DFT results

As measured, unstrained SrWO4 (tetragonal, I41/a) has a = 5.4 Å and a density of 6.372 g/cm³ (X-ray). Calculations on scheelite SrWO4 ((001) plane strained biaxially by -1.5%) with DFT (r2SCAN) yield a unit cell dimension a of 5.364 angstrom, a length of lattice vector c of 12.10 angstrom, a density of 6.402 g cm⁻³, a mean nearest-neighbor separation of 1.924 angstrom, a shortest bond length from W to its first coordination sphere of 1.793 angstrom and a longest W bond length in the first coordination shell of 1.793 angstrom.